| Compound | Space group | Functional | Result |
|---|---|---|---|
| BiUTiO6 | P-31c | r2SCAN+U | Bi 6s PDOS per atom integrated over occupied states 1.9; DOS-weighted average of E − E_VBM over occupied Bi 6s states -8.90 eV; Bi 6p PDOS per atom integrated over occupied states 1.2; DOS-weighted average of E − E_VBM over occupied Bi 6p states -4.73 eV; U 6d PDOS per atom integrated over occupied states 1.5; DOS-weighted average of E − E_VBM over occupied U 6d states -4.33 eV |
| La2NiGe2 | C2/m, No. 12 | r2SCAN | La 5d PDOS per atom integrated over occupied states 2.1; La 5d-band center vs. EF (occupied states) -2.25 eV; La 4f PDOS per atom integrated over occupied states 0.2; La 4f-band center vs. EF (occupied states) -1.53 eV; Ni 3d PDOS per atom integrated over occupied states 8.9; Ni 3d-band center vs. EF (occupied states) -1.83 eV |
| MnUTe3 | Cmcm, No. 63 | r2SCAN+rVV10 | Mn 3d PDOS per atom integrated over occupied states 5.4; Mn 3d-band center vs. EF (occupied states) -3.55 eV; U 6d PDOS per atom integrated over occupied states 2.4; U 5f PDOS per atom integrated over occupied states 3.0; U 5f-band center vs. EF (occupied states) -0.71 eV; Te 5s PDOS per atom integrated over occupied states 1.7 |
| La5Rh2Ag2 | Cmce, No. 64 | r2SCAN | La 5d PDOS per atom integrated over occupied states 2.2; La 5d-band center vs. EF (occupied states) -1.88 eV; La 4f PDOS per atom integrated over occupied states 0.2; La 4f-band center vs. EF (occupied states) -1.81 eV; Rh 4d PDOS per atom integrated over occupied states 8.3; Rh 4d-band center vs. EF (occupied states) -2.59 eV |
| FrAgPaSe3 | Cmcm, No. 63 | r2SCAN+rVV10 | Ag 4d PDOS per atom integrated over occupied states 9.7; DOS-weighted average of E − E_VBM over occupied Ag 4d states -4.80 eV; Pa 6d PDOS per atom integrated over occupied states 2.5; Pa 5f PDOS per atom integrated over occupied states 1.9; DOS-weighted average of E − E_VBM over occupied Pa 5f states -0.96 eV; Se 4p PDOS per atom integrated over occupied states 4.6 |
| Ba2Sr(AsO4)2 | R-3m | r2SCAN | Ba 5p PDOS per atom integrated over occupied states 5.9; DOS-weighted average of E − E_VBM over occupied Ba 5p states -10.14 eV; As 4s PDOS per atom integrated over occupied states 0.5; DOS-weighted average of E − E_VBM over occupied As 4s states -7.23 eV; As 4p PDOS per atom integrated over occupied states 1.2; DOS-weighted average of E − E_VBM over occupied As 4p states -3.88 eV |
| La5AlSi2O13 | Pm, No. 6 | r2SCAN | Si 3p PDOS per atom integrated over occupied states 0.8; DOS-weighted average of E − E_VBM over occupied Si 3p states -4.11 eV; O 2p PDOS per atom integrated over occupied states 4.9; DOS-weighted average of E − E_VBM over occupied O 2p states -2.10 eV |
| FeRuIrSi | F-43m, No. 216 | r2SCAN | Fe 3d PDOS per atom integrated over occupied states 6.5; Fe 3d-band center vs. EF (occupied states) -4.41 eV; Ru 4d PDOS per atom integrated over occupied states 7.6; Ru 4d-band center vs. EF (occupied states) -3.49 eV; Ir 5d PDOS per atom integrated over occupied states 8.1; Ir 5d-band center vs. EF (occupied states) -4.35 eV |
| Ti2Ir3In | P4/mmm, No. 123 | r2SCAN | In 5p PDOS per atom integrated over occupied states 2.3; In 5p-band center vs. EF (occupied states) -4.68 eV |
| Y5BiP4 | R-3m | r2SCAN | Y 4d PDOS per atom integrated over occupied states 1.9; Bi 6s PDOS per atom integrated over occupied states 1.6; Bi 6s-band center vs. EF (occupied states) -10.63 eV; Bi 6p PDOS per atom integrated over occupied states 3.7; Bi 6p-band center vs. EF (occupied states) -2.04 eV; P 3p PDOS per atom integrated over occupied states 4.0 |
| Sr2BiFeO5 | Cmc2_1, No. 36 | r2SCAN+U | Bi 6s PDOS per atom integrated over occupied states 1.7; DOS-weighted average of E − E_VBM over occupied Bi 6s states -8.38 eV; Bi 6p PDOS per atom integrated over occupied states 1.5; DOS-weighted average of E − E_VBM over occupied Bi 6p states -3.42 eV; Fe 3d PDOS per atom integrated over occupied states 5.8; DOS-weighted average of E − E_VBM over occupied Fe 3d states -5.32 eV |
| Mg4Cu2Zn3 | C2/m | r2SCAN | Cu 3d PDOS per atom integrated over occupied states 9.8; Cu 3d-band center vs. EF (occupied states) -3.49 eV; Zn 3d PDOS per atom integrated over occupied states 10; Zn 3d-band center vs. EF (occupied states) -7.55 eV |